Simulation summary

Q: What does SevenNet-0 (machine-learned potential) give for rhombohedral ordered EuSe₀.₂₅Te₀.₇₅ (R-3m, no. 166)?
A: The elastic constant C44 is 25.43 GPa, the Poisson's ratio (Hill average) is 0.258, the longitudinal speed of sound in a polycrystal is 3.015 km/s, the transverse speed of sound in a polycrystal is 1.722 km/s and the elastic Debye temperature is 175.6 K.

Task: estimate the PET-MAD-S 1.6 (machine-learned potential) result for tetragonal AuBaFSe (P4/nmm, no. 129).
Answer: formation energy -2.14 eV per atom

Task: estimate the r2SCAN meta-GGA result for Ag4TiTe4 (I-42m) (-1.5% biaxial strain in the (110) plane) (remark: without LO-TO splitting).
Answer: highest zone-center phonon frequency 254 cm⁻¹

Task: estimate the mBEEF result for rhombohedral Zr-Mo-Ir compound Zr₂Mo₃Ir (R-3m, no. 166).
Answer: density of states within about 0.2 eV of the Fermi level 0.727 states/eV per atom

Q: What does HSE12s give for Cu2GeS2Te (Imm2) (-2% uniaxial strain along [010])?
A: The computed band gap is 1.15 eV.

Task: estimate the r2SCAN meta-GGA result for tetragonal magnesium zinc oxide (Mg₆ZnO₇) (I4/mmm, no. 139).
Answer: hole mass (harmonic mean over directions) 0.840 m_e

Q: What does r2SCAN meta-GGA give for trigonal strontium lanthanum copper phosphide (SrLaCu₂P₂) (P-3m1, no. 164)?
A: The resistivity at 300 K is 64.0 μΩ cm.

Q: What does HSE06 hybrid DFT give for tetragonal Zr-Ta-Al compound ZrTa₂Al₄ (I4/mmm, no. 139) (remark: without LO-TO splitting)?
A: The highest zone-center phonon frequency is 434 cm⁻¹.